Simulation summary

r2SCAN meta-GGA predicts that tetragonal NaBa₄Be₂Zr₂B₆O₁₈ICl₂ (No. 102) has an average volume per atom of 15 A^3/atom.
r2SCAN meta-GGA predicts that KSc3Te4 (R-3m) has an average volume per atom of 29 A^3/atom.
r2SCAN meta-GGA predicts that tetragonal La₃Pd₂O₆ (No. 139) has an average volume per atom of 15 A^3/atom.
r2SCAN meta-GGA gives hexagonal TlTiS₂ (No. 194) an average volume per atom of 23 A^3/atom.
r2SCAN meta-GGA gives trigonal Sc₂Hf₂C₃Cl₂ (No. 164) an average volume per atom of 16 A^3/atom.
r2SCAN meta-GGA predicts that cubic YMg₃Hf₁₂C₄N₁₂ (No. 229) has an average volume per atom of 12 A^3/atom.
HSE06+D3 predicts that Cs3PtGa2Sb3 (P-62m) has an average volume per atom of 34 A^3/atom.
r2SCAN meta-GGA gives hexagonal LiTaO₂ (No. 194) an average volume per atom of 9 A^3/atom.